First-principles data

Calculations on In2Cr3F8 (space group P-1) with r2SCAN+U+rVV10 yield a mean In on-site force constant of 60 N/m, a mean Cr on-site force constant of 257 N/m and a mean F on-site force constant of 104 N/m. With r2SCAN+rVV10, we obtain for CdSb2 (space group I4122) a mean Cd on-site force constant of 57 N/m and a mean Sb on-site force constant of 112 N/m. Calculations on melilite-type Ba2CoSi2O7 with r2SCAN+U yield a mean Ba on-site force constant of 108 N/m, a mean Co on-site force constant of 191 N/m, a mean Si on-site force constant of 723 N/m and a mean O on-site force constant of 276 N/m. With DFT (r2SCAN), we obtain for B2 ScZn a mean Sc on-site force constant of 99 N/m and a mean Zn on-site force constant of 65 N/m. Calculations on hematite (Fe2O3) with r2SCAN+U yield a mean Fe on-site force constant of 244 N/m and a mean O on-site force constant of 200 N/m. With r2SCAN+rVV10, we obtain for MgHgCd2Se4 (space group No. 121) a mean Mg on-site force constant of 97 N/m, a mean Hg on-site force constant of 68 N/m, a mean Cd on-site force constant of 90 N/m and a mean Se on-site force constant of 115 N/m. With r2SCAN+rVV10, we obtain for K2SmP2S7 (space group No. 5) a mean K on-site force constant of 25 N/m, a mean Sm on-site force constant of 130 N/m, a mean P on-site force constant of 393 N/m and a mean S on-site force constant of 147 N/m. Calculations on YCuIn (space group P-62m) with DFT (r2SCAN) yield a mean Y on-site force constant of 97 N/m, a mean Cu on-site force constant of 69 N/m and a mean In on-site force constant of 95 N/m.